DFT results

r²SCAN+rVV10 run on (0001)-oriented wurtzite Al0.67Sc0.33N between shorted (111)-oriented aluminum electrodes, 8 cation planes thick, ordered alloy with zigzag chains of the rarer cation, fcc Al strained to fit the film, abrupt single-domain model, polarized from bottom to top, with one N vacancy in the layer of cation plane 4 from the bottom, one per 55 Å², neutral cell (remark: not checked against measurements; an electrode reconstructed) finished: formation energy of a vacancy with respect to N2 at 0 K, without correction = 4.96 eV, ΔN_e (Bader, defect to bottom electrode's own atoms) = 0.31, number of electrons donated by the defect to the top electrode's own atoms (Bader analysis) = 0.08